DFT-HSE06 run on orthorhombic Sb2Se3 in Pnma, interstitial Ag (remark: a lower state may be missing; this method missed its lab check) finished: lowest charge state that is stable = -1 e
DFT-HSE06 run on O3 Pb1 Zr1 in #55, Mn_Zr center (remark: a further charge may be stable; this method missed its lab check) finished: lowest charge state that is stable = -2 e
DD-RSH-CAM run on rhombohedral MoS2, Mg_Mo center (remark: a lower state may be missing) finished: lowest charge state that is stable = -2 e
DFT-HSE06 run on Al7 B1 N8 in #8, Au_B center, alloy with an ordered atomic arrangement finished: lowest charge state that is stable = -2 e
DD-RSH-CAM run on C1 N4 Si2 in #41, Ar_i center (remark: the carriers may be the host's own; a lower state may be missing; a charge may not be stable; this method missed its lab check) finished: lowest charge state that is stable = -4 e
DFT-HSE06 run on cubic Sc2O3, Br_O center (remark: a further charge may be stable; this method missed its lab check) finished: lowest charge state that is stable = -1 e
DD-RSH-CAM run on YAG (Y3Al5O12), Fe_Al center, substitutional on Wyckoff letter d (multiplicity 24), surrounded by 4 oxygen atoms averaging 1.77 Å away (remark: a further charge may be stable; this method missed its lab check) finished: lowest charge state that is stable = -1 e
r²SCAN with HSE06 band edges run on cubic GaP, Pd_Ga center (remark: a charge may not be stable; a further charge may be stable) finished: lowest charge state that is stable = -3 e
DD-RSH-CAM run on MgZnSe2 in P-4m2, Pt on Mg's site, an ordered alloy finished: lowest charge state that is stable = -2 e
DD-RSH-CAM run on HfSiO4 in I41/amd, interstitial Cu (remark: a lower state may be missing; the carriers may be the host's own; a further charge may be stable; this method missed its lab check) finished: lowest charge state that is stable = -1 e
DD-RSH-CAM run on ordered GeSe0.25S0.75 in #2, Si_i center, alloy with an ordered atomic arrangement (remark: a lower state may be missing; a further charge may be stable; this method missed its lab check) finished: lowest charge state that is stable = -2 e
DFT-HSE06 run on InAl3P4 in P-43m, Ca on In's site, an ordered alloy (remark: a lower state may be missing; a further charge may be stable; not checked against measurements) finished: lowest charge state that is stable = -1 e